Simulation summary

intermetallic SrZn2Al6 in No. 123, lanthanum atom occupying a strontium lattice site (La_Sr), 1 out of 4; DFT-HSE06 (remark: doubtful); average DOS within approximately ±0.4 eV of the Fermi level 0.353 states/eV per atom
tantalum tungsten molybdenum silicide TaWMoSi6 in No. 107; DFT-HSE06; average DOS within approximately ±0.4 eV of the Fermi level 0.162 states/eV per atom
intermetallic Ca2Pd2Cu in No. 12, platinum atom occupying a palladium lattice site (Pt_Pd), 1 out of 12; OFR2; average DOS within approximately ±0.4 eV of the Fermi level 0.359 states/eV per atom
titanium vanadium carbide Ti2VC3 in No. 139, nitrogen atom occupying a carbon lattice site (N_C) (next to 5 Ti and 1 V), x_N = 6.67%; DFT-PBEsol; average DOS within approximately ±0.4 eV of the Fermi level 0.375 states/eV per atom
Ge2Si2C in No. 44, boron atom occupying a silicon lattice site (B_Si) (site 1 of 4), 1 out of 20; GFN1-xTB (tight binding); average DOS within approximately ±0.4 eV of the Fermi level 0.139 states/eV per atom
ordered Ta0.5Nb0.5N in No. 164, neutral niobium monovacancy (V_Nb), 36-site supercell; DFT-r2SCAN; average DOS within approximately ±0.4 eV of the Fermi level 0.320 states/eV per atom
intermetallic Zr3Ir2RhAl3 in No. 157, neutral aluminum monovacancy (V_Al), 27-site supercell; v2-sregTM; average DOS within approximately ±0.4 eV of the Fermi level 0.596 states/eV per atom
ordered PdTe1.25S0.75 in No. 156, neutral tellurium monovacancy (V_Te) (site 2 of 5), 36-site supercell; SCAN+rVV10; average DOS within approximately ±0.4 eV of the Fermi level 0.407 states/eV per atom
intermetallic Sr3Ni3Ga4 in No. 160; HSE12s (remark: doubtful: the average over energy may be far from the value at the Fermi level itself, and can even change the other way); average DOS within approximately ±0.4 eV of the Fermi level 0.311 states/eV per atom
intermetallic MgTiCu4In2 in No. 123, platinum atom occupying a copper lattice site (Pt_Cu), 1 out of 16; HISS; average DOS within approximately ±0.4 eV of the Fermi level 0.265 states/eV per atom
intermetallic Ta2CrFe2Ru in No. 12; DFT-r2SCAN; average DOS within approximately ±0.4 eV of the Fermi level 0.909 states/eV per atom; electron spin polarization in an energy window around EF 3.79 %; largest local spin magnetic moment μ_spin 2.554 μB
intermetallic RhNiCu6 in No. 123, lithium atom occupying a copper lattice site (Li_Cu) (next to 8 Cu and 4 Rh), 1 out of 24; DFT-PBEsol; average DOS within approximately ±0.4 eV of the Fermi level 0.785 states/eV per atom
zirconium tantalum carbide ZrTa4C3 in No. 194, germanium atom occupying a carbon lattice site (Ge_C) (site 1 of 2), x_Ge = 5.56%; WC; average DOS within approximately ±0.4 eV of the Fermi level 0.527 states/eV per atom
niobium molybdenum nitride Nb2Mo3N5 in No. 187, neutral molybdenum monovacancy (V_Mo) (site 2 of 2), 40-site supercell; DFT-PBEsol; average DOS within approximately ±0.4 eV of the Fermi level 0.417 states/eV per atom
cobalt silicide CoSi4 in No. 139, palladium atom occupying a cobalt lattice site (Pd_Co), 1 out of 5; r2SCAN+rVV10; average DOS within approximately ±0.4 eV of the Fermi level 0.250 states/eV per atom
niobium rhodium cobalt antimonide Nb8RhCo2Sb4 in No. 121, neutral antimony monovacancy (V_Sb), 30-site supercell; DFT-PBEsol; average DOS within approximately ±0.4 eV of the Fermi level 0.863 states/eV per atom